DFT results

A Se atom (bonded to 3 Co of the surface) of reacted H2Se (split into Se (on Co) and 2 × H (on Co)) on bare Co(0001) slab (coverage 1.19 per nm²) was studied in PBEsol ΔSCF on r2SCAN+rVV10 geometries (remark: its lab check passed, but had no case like this; its calibration, in a metal, may not carry over; other products may be lower), where its Se 3d5/2 binding energy (referenced to the Fermi level, calibrated to one measured line) equals 53.42 eV.